DFT results

zinc-blende InP (F4̄3m), Fe_{In} defect, defect charge -1, total spin 2, point group approx. D2d by HSE06 -> net spin on all the Fe atoms 3.67 electrons, net spin on all the In atoms 0.13 electrons, net spin on all the P atoms 0.20 electrons
A-type La₂O₃, Fe_{La} defect, charge q = +1, electron spin 3, symmetry ≈ Cs by HSE06 -> net spin on all the Fe atoms 4.19 electrons, net spin on all the La atoms 0.02 electrons, net spin on all the O atoms 1.79 electrons
C-type Y₂O₃, Fe_{Y} defect, charge -1, spin 2, on the Y site with 6 O at a mean 2.28 Å, about Ci symmetry by HSE06 -> net spin on all the Fe atoms 3.77 electrons, net spin on all the O atoms 0.22 electrons, net spin on all the Y atoms 0.01 electrons